r²SCAN predicts that Cu3Au-type NbIr₃ has a bulk modulus of 339 GPa.

r²SCAN+rVV10 gives RbAg₂NbS₄ (C2/m, No. 12) a net magnetic moment of 0.0 μB/atom.

rev-vdW-DF2 predicts that Si₂BrF₇ (P1, No. 1) has a net magnetic moment of 0.0 μB/atom.

r²SCAN predicts that V₂Fe₄AlSi (R3̄m, No. 166) (NSP calculation) has a volume of 11 Å³/atom.